Simulation summary

With HSE06 on r2SCAN geometries, we obtain for an H atom (neighbours Ga at 1.60 Å (which has 3 O), In at 2.33 Å (4 O); nearest O at 2.74 and 2.78 Å) at an O vacancy holding one H (charge 0; as H on metal; the missing O was bonded to 2 In and 1 Ga; nearest metals Ga at 1.8 Å, In at 2.3 Å, Zn at 2.9 Å, In at 3.0 Å and Ga at 3.1 Å) in low-density a-InGaZnO4 model with ρ = 4.75 g·cm⁻³ (remark: a learned potential made the glass; this form is never the stable one in HSE06) a net s spin on the atom (in its PAW sphere) of 0.002 electrons. Calculations on a single Ti atom adsorbed on Pt(100) with PBEsol (remark: the same calculation in r2SCAN+rVV10 missed its lab check on barriers; the adatom is metastable, as it's lower once it enters or rearranges the surface) yield a hopping diffusion barrier in the easiest direction of 1.373 eV and a barrier for exchange with a surface atom of 0.634 eV.